Ba2 Hf1 S6 Ta1 (R$\bar{3}$m, No. 166) by DFT (r2SCAN) -> DOS at the Fermi level 0.091 per eV per atom
Al4 La1 Ni1 (Pmma, No. 51) by DFT (r2SCAN) -> abs(C$_{Q}$) for Ni 7.32 MHz, Ni NQR frequency ν$_{NQR}$ (highest line) 3.67 MHz
As1 Ge1 Hf2 (R$\bar{3}$m, No. 166) by DFT (r2SCAN) -> cell volume per atom 19.8 Å3/atom
Sn3Bi3Sb (P-1) by r2SCAN+rVV10 -> ρλ figure of merit along the worst transport axis 13.3 ×10⁻¹⁶ Ω m²
As1 Bi2 Zr6 (P$\bar{6}$2m, No. 189) by DFT (r2SCAN) -> density of states at the Fermi level with spin-orbit coupling 0.73 per eV per atom
Br3 Cl4 Pu3 (I$\bar{4}$3d, No. 220) by r2SCAN+rVV10 -> magnetic moment 1.70 μ_B/atom
cubic perovskite CsHgF3 (Pm-3m) by DFT (r2SCAN) -> average volume of cesium atoms by Bader partitioning 33.6 Å^3, average volume of mercury atoms by Bader partitioning 17.5 Å^3, average volume of fluorine atoms by Bader partitioning 15.1 Å^3
Rh1 Sr1 Zn3 (P4/nmm, No. 129) by DFT (r2SCAN) -> interband contribution to ε$_{2}$ at 0.5 eV 17, interband contribution to ε$_{2}$ at 0.75 eV 9.9, interband contribution to ε$_{2}$ at 1 eV 14, interband contribution to ε$_{2}$ at 1.25 eV 24, interband contribution to ε$_{2}$ at 1.5 eV 23, interband contribution to ε$_{2}$ at 2 eV 22